First-principles data

[r²SCAN] Y3In4Ge in I4/mcm, No. 140: spectral width of the hyperbolic regime = 0.00 eV, mean ε2 over 800–2500 nm (interband only, no Drude term) = 49
[r²SCAN] PdSe2 in C2/m, No. 12: spectral width of the hyperbolic regime = 0.00 eV, mean ε2 over 800–2500 nm (interband only, no Drude term) = 38